With MACE-MPA-0 (machine-learned potential), we obtain for Sc₂FeCo₃ in R-3m ((0001) biaxial strain, ε = +0.8%) a volume of 14 Å³ per atom.
With r2SCAN+rVV10, we obtain for Sc₂SeTe₂ in R3m ((0001) biaxial strain, ε = +1.2%) a volume of 28 Å³ per atom.
With PET-OMAD-S (machine-learned potential), we obtain for Mg2Hg3S4Se in Imm2 a volume of 25 Å³ per atom.
With optB88-vdW, we obtain for LiCdBr₃ in C2/m a volume of 30 Å³ per atom.